formula; space group; functional; result
Sc3SbPO; P21/m; DFT-r2SCAN; "nearest neighbours (Sc–O) 2.04 Å; nearest neighbours (Sc–P) 2.59 Å; nearest neighbours (Sc–Sb) 2.91 Å"
MgV2O4; Cm; r2SCAN+U; "nearest neighbours (V–O) 1.92 Å; nearest neighbours (Mg–O) 1.96 Å"
LiCm2HO3; Immm, no. 71; DFT-r2SCAN; "nearest neighbours (Li–H) 1.73 Å; nearest neighbours (Li–O) 1.83 Å; nearest neighbours (Cm–O) 2.34 Å"
C22H28F2O9; C2, no. 5; r2SCAN+rVV10; "nearest neighbours (H–O) 0.99 Å; nearest neighbours (C–H) 1.08 Å; nearest neighbours (C–F) 1.35 Å; nearest neighbours (C–C) 1.38 Å; nearest neighbours (C–O) 1.40 Å"
Mn4SnS8; R-3m, no. 166; DFT-r2SCAN; "nearest neighbours (Mn–S) 2.38 Å; nearest neighbours (Sn–S) 2.70 Å"
KLi4TlBi2; P4/mmm; DFT-r2SCAN; "nearest neighbours (Li–Bi) 3.08 Å; nearest neighbours (Li–Tl) 3.08 Å; nearest neighbours (K–Li) 3.21 Å"
AcPaNi2Si2; P-3m1, no. 164; DFT-r2SCAN; "nearest neighbours (Ni–Si) 2.38 Å; nearest neighbours (Pa–Ni) 2.92 Å; nearest neighbours (Ac–Si) 3.28 Å"
Ta5Nb2Ni6; R-3m, no. 166; DFT-r2SCAN; "nearest neighbours (Ni–Ni) 2.41 Å; nearest neighbours (Ta–Ni) 2.55 Å; nearest neighbours (Ta–Ta) 2.65 Å; nearest neighbours (Nb–Ni) 2.80 Å"
Ba2SiSe3S; P21/m, no. 11; r2SCAN+rVV10; "nearest neighbours (Si–S) 2.13 Å; nearest neighbours (Si–Se) 2.26 Å; nearest neighbours (Ba–Se) 3.18 Å"
K2LiPt2O6; C2/m, no. 12; DFT-r2SCAN; "nearest neighbours (Pt–O) 2.01 Å; nearest neighbours (Li–O) 2.15 Å; nearest neighbours (K–O) 2.65 Å"
ScPt2Al4; Pnma; DFT-r2SCAN; "nearest neighbours (Pt–Al) 2.50 Å; nearest neighbours (Sc–Al) 2.92 Å"
LaAg2GaAl; P4/nmm; DFT-r2SCAN; "nearest neighbours (Ag–Al) 2.55 Å; nearest neighbours (Ag–Ga) 2.63 Å; nearest neighbours (La–Ag) 3.39 Å"
KLi2VS4; Ama2, no. 40; r2SCAN+rVV10; "nearest neighbours (V–S) 2.12 Å; nearest neighbours (Li–S) 2.37 Å; nearest neighbours (K–S) 3.42 Å"
Bi2MnF8; C2/m; r2SCAN+U; "nearest neighbours (Mn–F) 2.18 Å; nearest neighbours (Bi–F) 2.25 Å"
MgPaPuO6; P-31c; DFT-r2SCAN; "nearest neighbours (Mg–O) 2.11 Å; nearest neighbours (Pu–O) 2.13 Å; nearest neighbours (Pa–O) 2.20 Å"
NaLiCuBr3; P21/m, no. 11; DFT-r2SCAN; "nearest neighbours (Cu–Br) 2.48 Å; nearest neighbours (Li–Br) 2.62 Å; nearest neighbours (Na–Br) 2.90 Å"
LaCoGaN; P4/nmm; DFT-r2SCAN; "nearest neighbours (Co–N) 1.75 Å; nearest neighbours (Co–Ga) 2.40 Å; nearest neighbours (La–N) 2.41 Å"
TlCu(SO4)(OH); P21/m, no. 11; r2SCAN+U+rVV10; "nearest neighbours (H–O) 0.97 Å; nearest neighbours (S–O) 1.46 Å; nearest neighbours (Cu–O) 1.90 Å; nearest neighbours (Tl–O) 2.56 Å"
ScNb2C3; Pnma, no. 62; DFT-r2SCAN; "nearest neighbours (Nb–C) 2.21 Å; nearest neighbours (Sc–C) 2.26 Å"
Sc3Co2IrSn3; P-62m, no. 189; DFT-r2SCAN; "nearest neighbours (Co–Sn) 2.66 Å; nearest neighbours (Ir–Sn) 2.72 Å; nearest neighbours (Sc–Ir) 2.85 Å"
Sr5As2OS; P4/mmm; r2SCAN+rVV10; "nearest neighbours (Sr–O) 2.37 Å; nearest neighbours (Sr–S) 2.83 Å; nearest neighbours (Sr–As) 3.29 Å"
Tutton salt Rb2Zn(SeO4)2·6H2O; -; DFT-r2SCAN; "nearest neighbours (H–O) 0.98 Å; nearest neighbours (Se–O) 1.64 Å; nearest neighbours (Zn–O) 2.03 Å; nearest neighbours (Rb–O) 2.89 Å"
RbAuSiS3; C2/m, no. 12; r2SCAN+rVV10; "nearest neighbours (Si–S) 2.10 Å; nearest neighbours (Au–S) 2.30 Å; nearest neighbours (Rb–S) 3.48 Å"
Mg3Ir2Ga9; Immm; DFT-r2SCAN; "nearest neighbours (Ga–Ga) 2.55 Å; nearest neighbours (Ir–Ga) 2.58 Å; nearest neighbours (Mg–Ir) 2.84 Å; nearest neighbours (Mg–Ga) 2.94 Å"
La2CuZn4Ge3; P-4m2, no. 115; DFT-r2SCAN; "nearest neighbours (Cu–Zn) 2.49 Å; nearest neighbours (Zn–Ge) 2.49 Å; nearest neighbours (La–Ge) 3.25 Å"
ScHfGaGe3; Amm2; DFT-r2SCAN; "nearest neighbours (Ge–Ge) 2.62 Å; nearest neighbours (Ga–Ge) 2.69 Å; nearest neighbours (Hf–Ge) 2.75 Å; nearest neighbours (Sc–Ge) 2.75 Å"
Am2AlH7; C2/c, no. 15; DFT-r2SCAN; "nearest neighbours (Al–H) 1.71 Å; nearest neighbours (Am–H) 2.33 Å"
C16H11BrN2O3; P-1, no. 2; r2SCAN+rVV10; "nearest neighbours (C–H) 1.08 Å; nearest neighbours (O–N) 1.23 Å; nearest neighbours (C–N) 1.31 Å; nearest neighbours (C–O) 1.34 Å; nearest neighbours (C–C) 1.37 Å; nearest neighbours (C–Br) 1.90 Å"
Pd13Cu3; Amm2, no. 38; DFT-r2SCAN; "nearest neighbours (Pd–Cu) 2.67 Å; nearest neighbours (Pd–Pd) 2.68 Å"
PdUSe3; Pnma, no. 62; DFT-r2SCAN; "nearest neighbours (Pd–Se) 2.49 Å; nearest neighbours (U–Se) 2.88 Å"
CeBeSc2N4; Cmcm, no. 63; DFT-r2SCAN; "nearest neighbours (Be–N) 1.68 Å; nearest neighbours (Sc–N) 2.16 Å; nearest neighbours (Ce–N) 2.42 Å"
C30H24Cl6N4O8Zn2; P-1, no. 2; r2SCAN+rVV10; "nearest neighbours (H–C) 1.08 Å; nearest neighbours (C–O) 1.25 Å; nearest neighbours (N–C) 1.32 Å; nearest neighbours (C–C) 1.38 Å; nearest neighbours (C–Cl) 1.73 Å; nearest neighbours (Zn–O) 1.95 Å"